Calculated properties

A Ga atom (neighbours O at 1.84, 1.89 and 1.89 Å; nearest metal Zn at 2.95 Å; 1.84 Å from the defect) with the most spin in its sphere at an O vacancy (charge +1; the missing O was bonded to 1 Ga and 2 Zn; nearest metals Ga at 1.8 Å, Zn at 2.1 Å, Zn at 2.1 Å, Zn at 3.2 Å and Zn at 3.5 Å) in amorphous phase of InGaZnO$_{4}$ (3 K/ps quench) was studied in LAK on r2SCAN geometries (remark: a learned potential made the glass; this form is never the stable one in HSE06), where its net s spin on the atom (in its PAW sphere) equals 0.120 electrons, its net p spin on the atom (in its PAW sphere) equals 0.118 electrons and its net d spin on the atom (in its PAW sphere) equals -0.001 electrons.